Calculated properties

At the ωB97M-V/SMD//B3LYP-D4 level, the aqueous oxidation of the Si-H bond of Si(SiH3)2(OH)-H (a cluster model of silicon) by H2O2 with HF (3 additional explicit water molecules, 1 M preassociated etchant, stepwise oxidation) (remark: this method missed its lab check) shows an E_el(reactant complex) − E_el(separated reactants) of -34.4 kJ/mol, an E_elec rel. to isolated reactants (TS1, Si-O formation/H transfer) of 20.1 kJ/mol, an E_elec rel. to isolated reactants (INT, adduct) of 17.6 kJ/mol, an electronic energy of the second transition state relative to the separated reactants (H-O forms, Si-H breaks, O-O breaks and 3 H transfers) of 71.0 kJ/mol and an E_el(product complex) − E_el(separated reactants) of -483.0 kJ/mol. At the DFT-LDA level, rutile TiO2 with 1 Nd for Ti and 1 interstitial H in 16 formula units (lowest arrangement found, stress-free, space group P1, the ideal rutile cell's axes a ≤ b, single domain at 0 K and fixed strain) (remark: the same calculation in r2SCAN+rVV10 missed its lab check; the rutile cell is partly reconstructed; the rutile cell can't hold a distortion that may lower it; the cell is polar, so this may be a frozen ferroelectric's response; undoped rutile TiO2 comes out much too soft) shows a mean static relative permittivity of 147, a static relative permittivity along the a axis of 111, a zero-frequency dielectric constant for E ∥ b of 128 and a static relative permittivity along the c axis of 201.